Cl3 I1 Tl2 Zn1 in P2_1, no. 4 was studied in DFT (PBE), where its ρ equals 4.764 g/cc, its mean nearest-neighbour distance equals 2.600 angstrom, its cell length a equals 7.214 angstrom, its b equals 7.928 angstrom, its cell parameter along the c axis equals 9.235 angstrom and its β angle of the conventional unit cell equals 111.0 deg.

Within DFT (PBE), ordered Zn0.5Hg0.5In2S4 in F-43m, no. 216 is found to have a ρ of 5.028 g/cc, a mean nearest-neighbour distance of 2.538 angstrom, a cell length a of 10.90 angstrom, an average nearest-neighbor distance around Zn (CN = 4) of 2.452 angstrom and an average nearest-neighbor distance around Hg (CN = 4) of 2.553 angstrom.